Ca4SiBi (C2/c) by DFT (r2SCAN) -> average spin moment per Bi atom including induced moments 0.08 μB
Cl<sub>6</sub>FePt (C2/c) by r2SCAN+U+rVV10 -> average spin moment per Fe atom including induced moments 4 μB
Br<sub>2</sub>Cl<sub>2</sub>CuRb<sub>2</sub> (Cmce) by r2SCAN+U+rVV10 -> average spin moment per Cu atom including induced moments 1 μB
V2MoPd (P4/mmm) by DFT (r2SCAN) -> average spin moment per V atom including induced moments 0.80 μB